Calculated properties

HSE06 ΔSCF on r²SCAN geometries predicts that S_C-Sc_Si in 4H-SiC (space group #186) (4H polytype, charge +1, on the C site with 4 Si at 1.89 Å and the Si site with 4 C at 1.88 to 1.89 Å, atom: Sc with 4 C at 2.07 to 2.37 Å, 1 S at 2.46 Å and 3 Si at 2.68 Å, part of the defect) (remark: such values missed their lab check, which had only other elements) has a Sc 2p core-level binding energy shift relative to substitutional Sc on the Si site in charge state -1 of 0.65 eV.